r²SCAN+D3(BJ) predicts that lithium aluminum gallium iodide (Li2AlGaI8) in C2 (remark: doubtful: it includes the strain energy of another functional's geometry) has a ΔE_mix vs. I-4 LiGaI4 and I-4 LiAlI4 of 0.056 meV per atom.